Relaxed structures from a DFT study of interstitial C at the Si core of the 90° Shockley partial in SiC (F-43m)

They can include metastable forms and reference structures, such as a clean host or a free molecule. Learned potentials proposed many of the starting structures, and made any amorphous part.

The defect in the dipole's cell (C289Si288, charge -2), relaxed in r2SCAN:
577
Lattice="15.0888 -15.1411 0.0158 16.9147 15.1411 -0.0209 0 0 12.3218" pbc="T T T"
C 17.399 -10.405 0.01
Si 19.156 -9.759 0.021
C 8.442 -7.884 0.011
C 19.139 -7.88 0.016
Si 15.61 -7.257 0.007
Si 20.906 -7.257 0.018
Si 10.238 -7.228 0.013
C 15.645 -5.367 0.005
C 20.926 -5.383 0.014
C 10.261 -5.313 0.018
Si 22.699 -4.79 0.026
Si 12.083 -4.703 0.012
Si 17.431 -4.738 0.006
C 22.753 -2.903 0.024
C 27.845 -2.916 0.002
C 12.184 -2.819 0.021
Si 14.025 -2.189 0.009
Si 8.308 -2.118 0.001
C 14.324 -0.312 0.005
Si 10.835 0.492 0.017
C 16.293 2.209 -0.003
C 27.271 2.157 -0.001
C 11.077 2.351 0.017
Si 7.593 2.943 0.013
Si 12.826 2.887 0.011
C 18.159 4.73 -0.002
C 23.551 4.678 0.023
C 7.578 4.803 0.001
C 12.872 4.763 0.01
Si 25.354 5.333 -0.001
Si 9.346 5.396 0.004
Si 14.631 5.373 0.004
Si 19.952 5.35 0
C 19.965 7.247 -0.003
C 9.339 7.252 0.005
C 14.636 7.254 0.005
Si 11.104 7.853 0.023
Si 16.399 7.883 -0.004
Si 21.755 7.884 0
C 11.081 9.718 0.048
C 16.358 9.771 -0.011
C 21.724 9.782 -0.013
Si 12.826 10.355 0.003
Si 23.547 2.754 0.06
Si 24.522 -2.325 0.167
C 25.058 -0.501 0.6
C 26.591 -0.494 1.309
C 13.057 -12.937 1.539
Si 14.822 -12.301 1.542
C 14.741 -10.41 1.546
Si 11.133 -9.802 1.548
Si 16.512 -9.778 1.549
C 11.13 -7.89 1.547
C 16.493 -7.89 1.548
Si 12.93 -7.252 1.547
C 12.967 -5.357 1.548
C 18.293 -5.375 1.548
C 7.533 -5.313 1.541
Si 14.77 -4.73 1.546
Si 9.345 -4.628 1.543
C 20.15 -2.873 1.542
C 3.779 -2.848 1.531
C 14.884 -2.841 1.545
C 9.338 -2.666 1.535
Si 26.965 -2.33 1.55
Si 5.549 -2.19 1.528
Si 16.697 -2.208 1.538
Si 11.303 -2.119 1.545
C 22.174 -0.385 1.487
C 5.234 -0.305 1.514
C 11.706 -0.281 1.539
C 16.959 -0.323 1.521
Si 3.46 0.319 1.52
Si 13.484 0.325 1.541
Si 18.769 0.305 1.496
Si 30.183 0.31 1.498
Si 8.69 0.469 1.49
C 3.27 2.213 1.527
C 13.665 2.221 1.543
C 18.968 2.194 1.527
C 8.456 2.353 1.535
Si 26.272 2.728 1.546
Si 15.433 2.843 1.538
Si 20.797 2.799 1.53
Si 5.015 2.857 1.534
Si 10.21 2.949 1.542
C 15.502 4.735 1.542
C 20.848 4.702 1.539
C 26.245 4.664 1.534
C 10.223 4.809 1.546
Si 6.704 5.393 1.542
Si 17.275 5.361 1.538
C 22.662 7.241 1.543
C 17.287 7.252 1.537
Si 13.749 7.873 1.547
Si 19.064 7.878 1.535
C 13.713 9.752 1.546
C 19.023 9.77 1.526
Si 15.462 10.394 1.531
Si 20.8 10.405 1.524
C 15.37 12.28 1.515
Si 17.111 12.926 1.509
C 16.902 14.819 1.497
C 20.042 -10.397 1.553
C 21.775 -7.886 1.556
Si 18.264 -7.259 1.553
Si 23.546 -7.296 1.56
Si 7.542 -7.235 1.552
C 23.541 -5.445 1.563
Si 20.066 -4.759 1.553
Si 25.29 -4.84 1.626
Si 21.924 -2.277 1.554
Si 22.654 5.324 1.562
Si 11.993 5.383 1.55
C 11.991 7.25 1.559
C 25.263 -2.995 1.713
C 24.386 2.104 1.652
Si 23.921 0.23 1.865
C 7.807 -0.29 2.995
C 29.279 -0.338 2.996
Si 21.343 0.264 3.018
Si 27.404 0.264 2.955
Si 14.465 12.914 3.047
C 15.722 -12.933 3.081
Si 17.479 -12.3 3.085
C 12.052 -10.422 3.085
C 17.4 -10.413 3.087
Si 13.837 -9.782 3.084
Si 19.16 -9.779 3.091
C 8.44 -7.89 3.091
C 13.823 -7.889 3.086
C 19.135 -7.9 3.091
Si 15.608 -7.258 3.087
Si 20.898 -7.285 3.097
Si 10.234 -7.226 3.082
C 15.645 -5.369 3.086
C 20.904 -5.424 3.094
C 10.253 -5.31 3.072
Si 22.668 -4.851 3.097
Si 6.592 -4.706 3.083
Si 12.073 -4.697 3.082
Si 17.429 -4.739 3.086
C 22.676 -3.024 3.09
C 17.536 -2.852 3.081
C 27.847 -2.904 3.097
C 6.503 -2.823 3.066
C 12.164 -2.809 3.081
Si 2.861 -2.212 3.075
Si 14.014 -2.186 3.08
Si 19.324 -2.228 3.079
Si 8.299 -2.128 3.07
C 2.632 -0.32 3.067
C 14.32 -0.309 3.081
C 19.553 -0.34 3.056
Si 0.833 0.315 3.059
Si 6.075 0.336 3.055
Si 16.11 0.319 3.071
Si 10.892 0.504 3.069
C 5.889 2.234 3.071
C 16.293 2.208 3.078
C 21.662 2.152 3.094
C 27.246 2.162 3.058
C 11.09 2.363 3.07
Si 18.087 2.833 3.072
Si 29.036 2.82 3.053
Si 7.601 2.937 3.065
Si 12.834 2.898 3.077
C 18.158 4.726 3.077
C 23.547 4.676 3.124
C 7.581 4.797 3.08
C 12.875 4.772 3.089
Si 19.951 5.345 3.079
Si 25.353 5.328 3.081
Si 9.346 5.397 3.087
Si 14.632 5.376 3.083
C 19.963 7.242 3.075
C 9.338 7.254 3.091
C 14.636 7.255 3.085
Si 11.107 7.845 3.106
Si 16.398 7.883 3.078
Si 21.752 7.877 3.08
C 11.089 9.7 3.13
C 16.357 9.769 3.072
C 21.718 9.775 3.066
Si 12.825 10.356 3.092
Si 18.119 10.4 3.067
C 18.017 12.289 3.054
Si 23.535 2.755 3.181
Si 24.356 -2.352 3.265
C 23.847 -0.517 3.728
Si 8.864 0.526 4.229
C 22.309 -0.506 4.403
C 26.736 -0.382 4.541
C 13.04 -12.94 4.613
Si 14.813 -12.303 4.617
C 14.736 -10.413 4.624
C 20.045 -10.395 4.628
Si 11.15 -9.776 4.627
Si 16.509 -9.781 4.625
C 11.137 -7.869 4.623
C 16.49 -7.893 4.626
C 21.78 -7.893 4.641
Si 18.261 -7.264 4.627
Si 7.538 -7.237 4.633
Si 12.932 -7.242 4.624
C 18.288 -5.383 4.626
C 7.531 -5.326 4.619
C 12.966 -5.348 4.62
Si 20.06 -4.774 4.629
Si 14.768 -4.726 4.623
Si 9.335 -4.645 4.601
C 20.137 -2.899 4.622
C 3.792 -2.841 4.616
C 14.88 -2.839 4.619
C 9.342 -2.734 4.577
Si 21.906 -2.333 4.612
Si 26.959 -2.275 4.628
Si 5.579 -2.191 4.624
Si 16.692 -2.206 4.619
Si 11.279 -2.122 4.609
C 5.285 -0.3 4.615
C 11.711 -0.266 4.621
C 16.941 -0.322 4.616
Si 3.481 0.32 4.609
Si 13.475 0.33 4.617
Si 18.742 0.309 4.601
Si 30.151 0.307 4.556
C 3.276 2.214 4.607
C 13.65 2.225 4.625
C 18.953 2.199 4.616
C 8.472 2.325 4.582
Si 15.425 2.844 4.621
Si 20.776 2.813 4.619
Si 26.342 2.808 4.632
Si 5.018 2.862 4.61
Si 10.219 2.944 4.616
C 15.499 4.734 4.623
C 20.839 4.711 4.624
C 26.281 4.71 4.617
C 10.228 4.799 4.628
Si 22.646 5.335 4.645
Si 6.712 5.378 4.627
Si 11.994 5.379 4.632
Si 17.275 5.359 4.619
C 11.991 7.244 4.643
C 22.658 7.244 4.625
C 17.287 7.251 4.618
Si 13.748 7.867 4.627
Si 19.065 7.878 4.616
C 13.714 9.742 4.626
C 19.027 9.771 4.608
Si 15.459 10.393 4.611
Si 20.807 10.409 4.609
C 15.364 12.283 4.594
Si 17.105 12.926 4.59
C 16.875 14.818 4.559
Si 23.548 -7.293 4.65
C 23.543 -5.434 4.65
Si 25.299 -4.831 4.686
C 25.277 -2.977 4.738
C 24.561 2.139 4.736
Si 24.991 0.257 4.948
C 9.155 -0.217 5.855
Si 21.516 0.255 6.046
C 10.254 -5.307 6.149
C 6.563 -2.789 6.137
C 12.169 -2.808 6.148
C 2.602 -0.318 6.128
C 19.642 -0.343 6.099
C 29.361 -0.341 6.115
Si 0.811 0.315 6.126
Si 27.569 0.263 6.075
C 21.695 2.153 6.135
Si 29.047 2.831 6.147
C 21.733 9.787 6.149
Si 18.122 10.402 6.147
C 18.021 12.291 6.135
Si 14.469 12.905 6.136
C 15.713 -12.931 6.154
Si 17.47 -12.294 6.156
C 12.056 -10.413 6.167
C 17.4 -10.405 6.162
Si 13.84 -9.777 6.166
Si 19.159 -9.761 6.161
C 8.441 -7.884 6.174
C 13.823 -7.884 6.165
C 19.14 -7.882 6.166
Si 15.608 -7.256 6.166
Si 20.909 -7.265 6.175
Si 10.234 -7.222 6.162
C 15.644 -5.367 6.164
C 20.927 -5.388 6.173
Si 22.698 -4.792 6.187
Si 6.614 -4.672 6.155
Si 12.073 -4.697 6.155
Si 17.43 -4.739 6.164
C 17.54 -2.85 6.158
C 22.753 -2.904 6.185
C 27.843 -2.919 6.164
Si 2.869 -2.206 6.155
Si 14.016 -2.188 6.154
Si 19.336 -2.226 6.152
Si 8.469 -2.014 6.176
C 14.305 -0.309 6.163
Si 16.095 0.318 6.154
Si 6.096 0.378 6.164
Si 10.851 0.403 6.16
C 16.285 2.209 6.161
C 27.271 2.157 6.16
C 5.873 2.262 6.156
C 11.031 2.285 6.171
Si 18.081 2.837 6.155
Si 23.547 2.755 6.222
Si 7.617 2.868 6.165
Si 12.796 2.867 6.166
C 12.857 4.746 6.171
C 18.156 4.729 6.161
C 23.551 4.678 6.186
C 7.593 4.754 6.164
Si 25.353 5.334 6.161
Si 9.348 5.375 6.172
Si 14.621 5.363 6.165
Si 19.951 5.351 6.162
C 9.34 7.237 6.173
C 14.631 7.247 6.167
C 19.966 7.248 6.158
Si 11.102 7.846 6.187
Si 16.395 7.88 6.159
Si 21.758 7.889 6.162
C 11.08 9.712 6.211
C 16.357 9.768 6.152
Si 12.825 10.351 6.165
Si 24.522 -2.327 6.329
C 7.806 -0.246 6.596
C 25.058 -0.502 6.761
C 26.592 -0.495 7.47
C 22.175 -0.385 7.648
C 13.056 -12.936 7.698
Si 14.822 -12.299 7.699
C 14.742 -10.408 7.704
C 20.032 -10.366 7.7
Si 11.132 -9.796 7.708
Si 16.513 -9.777 7.705
C 11.127 -7.879 7.706
C 16.493 -7.889 7.706
C 21.778 -7.892 7.713
Si 18.265 -7.26 7.708
Si 23.546 -7.298 7.721
Si 7.545 -7.221 7.713
Si 12.928 -7.247 7.705
C 18.292 -5.376 7.706
C 23.541 -5.447 7.724
C 7.551 -5.296 7.7
C 12.961 -5.349 7.701
Si 20.066 -4.759 7.71
Si 14.767 -4.727 7.703
Si 9.366 -4.641 7.69
C 20.15 -2.874 7.701
C 3.822 -2.825 7.698
C 14.878 -2.839 7.699
C 9.438 -2.735 7.688
Si 21.923 -2.276 7.714
Si 26.964 -2.331 7.711
Si 11.312 -2.15 7.689
Si 16.694 -2.208 7.695
Si 5.62 -2.129 7.676
C 5.191 -0.266 7.66
C 11.664 -0.279 7.699
C 16.958 -0.323 7.679
Si 3.436 0.329 7.666
Si 13.462 0.331 7.698
Si 18.769 0.305 7.655
Si 30.179 0.311 7.658
C 3.254 2.224 7.68
C 13.639 2.218 7.706
C 18.968 2.195 7.687
Si 26.273 2.729 7.707
Si 15.419 2.842 7.7
Si 20.798 2.802 7.691
Si 4.983 2.907 7.678
Si 10.186 2.886 7.728
C 15.494 4.732 7.704
C 20.85 4.706 7.7
C 26.246 4.667 7.695
C 10.217 4.762 7.716
Si 22.657 5.33 7.723
Si 6.707 5.384 7.695
Si 11.981 5.361 7.714
Si 17.273 5.362 7.7
C 11.986 7.233 7.722
C 17.289 7.254 7.699
C 22.669 7.251 7.705
Si 13.743 7.864 7.709
Si 19.07 7.887 7.696
C 13.71 9.745 7.708
C 19.037 9.78 7.688
Si 15.459 10.39 7.693
Si 20.822 10.429 7.684
C 15.367 12.278 7.677
Si 17.109 12.926 7.672
C 16.894 14.82 7.656
Si 25.289 -4.841 7.787
C 24.388 2.105 7.813
C 8.431 2.326 7.768
C 25.262 -2.996 7.874
Si 23.922 0.23 8.026
Si 8.07 0.538 8.199
Si 27.405 0.265 9.116
C 15.717 -12.929 9.24
Si 17.471 -12.292 9.243
C 12.052 -10.418 9.246
C 17.399 -10.406 9.248
Si 13.838 -9.78 9.244
C 13.823 -7.885 9.246
Si 15.609 -7.257 9.247
Si 10.237 -7.221 9.249
C 15.643 -5.368 9.245
C 10.257 -5.303 9.248
Si 12.079 -4.698 9.246
Si 17.429 -4.741 9.246
Si 6.656 -4.626 9.239
C 22.676 -3.021 9.25
C 17.534 -2.853 9.24
C 12.176 -2.808 9.246
C 6.65 -2.665 9.231
Si 2.873 -2.2 9.227
Si 14.023 -2.189 9.244
Si 19.324 -2.228 9.238
C 2.618 -0.309 9.221
C 14.311 -0.308 9.234
C 19.554 -0.34 9.215
C 29.279 -0.337 9.158
Si 0.825 0.319 9.217
Si 16.108 0.318 9.225
Si 21.344 0.265 9.178
Si 5.994 0.514 9.169
C 16.29 2.209 9.235
C 27.247 2.163 9.219
C 5.804 2.373 9.242
Si 18.088 2.836 9.231
Si 29.037 2.822 9.214
C 18.162 4.732 9.236
Si 25.355 5.333 9.242
Si 9.345 5.394 9.249
Si 14.618 5.358 9.245
Si 19.958 5.356 9.239
C 14.629 7.242 9.246
C 9.339 7.252 9.25
C 19.978 7.261 9.235
Si 16.395 7.879 9.238
Si 21.773 7.908 9.239
C 16.358 9.768 9.232
C 21.762 9.828 9.227
Si 18.124 10.404 9.225
C 18.025 12.293 9.212
Si 14.463 12.914 9.208
Si 19.156 -9.765 9.252
C 8.443 -7.883 9.252
C 19.133 -7.892 9.251
Si 20.897 -7.28 9.252
C 20.903 -5.42 9.25
Si 22.668 -4.848 9.256
C 27.846 -2.905 9.258
Si 8.616 -2.093 9.26
Si 10.908 0.344 9.27
C 11.027 2.237 9.266
C 21.664 2.154 9.254
Si 12.793 2.849 9.254
Si 23.536 2.757 9.341
Si 7.565 2.971 9.278
C 12.851 4.734 9.253
C 23.549 4.68 9.285
C 7.575 4.821 9.258
Si 11.106 7.842 9.267
C 11.089 9.698 9.29
Si 12.825 10.355 9.253
Si 24.356 -2.35 9.426
C 9.151 -0.282 9.397
C 23.848 -0.516 9.889
C 22.309 -0.505 10.563
Si 5.601 -2.14 10.75
C 26.736 -0.381 10.702
C 5.276 -0.26 10.731
Si 30.153 0.308 10.718
Si 17.107 12.928 10.746
C 16.879 14.82 10.723
C 13.041 -12.939 10.775
Si 14.814 -12.302 10.78
C 14.737 -10.411 10.786
C 20.031 -10.362 10.808
Si 11.152 -9.775 10.789
Si 16.51 -9.779 10.789
C 11.139 -7.868 10.79
C 16.49 -7.892 10.789
C 21.775 -7.87 10.801
Si 18.262 -7.263 10.792
Si 23.546 -7.284 10.806
Si 7.545 -7.226 10.791
Si 12.935 -7.242 10.788
C 18.288 -5.383 10.789
C 23.543 -5.427 10.808
C 7.548 -5.3 10.786
C 12.968 -5.348 10.788
Si 20.06 -4.772 10.789
Si 25.3 -4.828 10.845
Si 9.367 -4.652 10.808
Si 14.771 -4.726 10.786
C 20.136 -2.898 10.782
C 3.816 -2.822 10.766
C 14.882 -2.838 10.785
C 9.41 -2.739 10.844
Si 21.906 -2.332 10.772
Si 26.959 -2.274 10.788
Si 16.694 -2.206 10.781
Si 11.337 -2.141 10.813
C 11.735 -0.293 10.814
C 16.942 -0.321 10.773
Si 3.469 0.335 10.753
Si 13.487 0.322 10.796
Si 18.743 0.31 10.759
C 3.257 2.225 10.775
C 13.655 2.217 10.789
C 18.955 2.201 10.774
C 8.446 2.348 10.806
Si 15.428 2.842 10.779
Si 20.778 2.816 10.778
Si 26.343 2.808 10.792
Si 4.98 2.907 10.793
Si 10.207 2.932 10.8
C 15.5 4.733 10.783
C 20.843 4.716 10.784
C 26.282 4.711 10.778
C 10.224 4.793 10.784
Si 22.65 5.341 10.804
Si 6.698 5.411 10.792
Si 11.991 5.374 10.795
Si 17.277 5.362 10.778
C 11.99 7.241 10.803
C 17.291 7.254 10.778
C 22.665 7.256 10.785
Si 13.748 7.866 10.788
Si 19.071 7.886 10.775
C 13.715 9.742 10.786
C 19.037 9.78 10.766
Si 15.46 10.394 10.77
Si 20.82 10.427 10.763
C 15.365 12.284 10.753
C 25.278 -2.975 10.898
C 24.562 2.14 10.897
Si 8.812 0.527 11.041
Si 24.991 0.258 11.109
Si 21.515 0.255 12.206
Si 27.57 0.263 12.236
C 15.714 -12.931 12.321
Si 17.469 -12.295 12.329
C 12.057 -10.416 12.328
Si 13.84 -9.779 12.328
C 13.825 -7.885 12.328
Si 6.597 -4.696 12.322
C 6.512 -2.81 12.309
C 17.541 -2.849 12.321
Si 2.866 -2.205 12.305
Si 19.336 -2.226 12.314
C 2.624 -0.316 12.293
C 7.796 -0.283 12.313
C 19.64 -0.343 12.259
C 29.363 -0.34 12.277
Si 0.821 0.316 12.291
Si 16.104 0.319 12.315
Si 6.066 0.354 12.298
C 5.88 2.249 12.311
C 21.694 2.153 12.295
Si 18.085 2.838 12.314
Si 29.048 2.83 12.309
Si 18.122 10.404 12.304
C 18.021 12.293 12.288
Si 14.471 12.906 12.295
